{"compound": "CdSiNSb(112̄0) surface", "space_group": "P3m1, no. 156", "system": "d_slab = 3.9 Å", "method": "r2SCAN", "ionisation energy [eV]": 5.1}
{"compound": "Bi2InSbS2Te4", "space_group": "Pm", "system": "sheet, 1 layer", "method": "r2SCAN+D4", "remark": "doubtful", "ionisation energy [eV]": 5.3}
{"compound": "BiSbTe3", "space_group": "R3m", "system": "sheet, 1 layer", "method": "PBE+D3(BJ)", "remark": "doubtful", "ionisation energy [eV]": 5.1}
{"compound": "MgSiO3", "space_group": "C2/m", "system": "(100) surface, 15.5 Å film", "method": "PBEsol", "ionisation energy [eV]": 6.6}
{"compound": "MgZn2S3", "space_group": "Cm", "system": "(010) surface, 17.2 Å film", "method": "LDA", "ionisation energy [eV]": 6.1}
{"compound": "4H-silicon carbide(101̄0) surface", "system": "film thickness: 10.7 Å, termination: H", "method": "PBE+D4", "ionisation energy [eV]": 5.0}
{"compound": "In₂Al₃As₅(1 0 0) surface", "space_group": "Imm2, no. 44", "system": "d_slab = 4.1 Å", "method": "MS2", "ionisation energy [eV]": 5.6}
{"compound": "germanium monotelluride", "space_group": "Ibam, no. 72", "system": "nanosheet, 2L", "method": "HSE06", "remark": "doubtful: the step to a band edge, which was taken from another method's bands, may not hold here", "ionisation energy [eV]": 5.0}
{"compound": "gallium antimonide", "system": "(101̄0)-oriented film, t ≈ 11 Å, outermost Sb atoms replaced with P", "method": "PBEsol+D3(BJ)", "ionisation energy [eV]": 4.9}
{"compound": "lanthanum copper oxytelluride(1 0 0) surface", "space_group": "P4/nmm, no. 129", "system": "d_slab = 6.2 Å", "method": "PBEsol", "ionisation energy [eV]": 3.1}
{"compound": "zincblende indium(III) antimonide(1 1 0) surface", "system": "d_slab = 11.5 Å", "measured": "ionisation energy 4.77 eV (single crystal, (110) face, 300 K, p-type, 5e14 cm-3, photoelectric emission)", "method": "PBEsol", "ionisation energy [eV]": 4.5}
{"compound": "Cd₄ZnS₃Se₂(1 0 0) surface", "space_group": "Imm2, no. 44", "system": "d_slab = 4.1 Å", "method": "LDA", "ionisation energy [eV]": 6.0}
{"compound": "zinc(II) oxide(1 1 0) surface", "space_group": "P4₂/mnm, no. 136", "system": "d_slab = 5.9 Å", "measured": "ZnO (P63mc): ionisation energy 7.82 eV (photoemission threshold)", "method": "PBEsol", "ionisation energy [eV]": 6.4}
{"compound": "rutile hafnia(0 0 1) surface", "system": "d_slab = 8.0 Å", "method": "HSE06", "ionisation energy [eV]": 6.3}
{"compound": "tetradymite-type Sb₂SeTe₂", "system": "nanosheet, 2L", "method": "LDA", "ionisation energy [eV]": 5.0}
{"compound": "In2S3", "space_group": "R-3c", "system": "(0001) surface, 11.9 Å film", "method": "PBE", "ionisation energy [eV]": 6.7}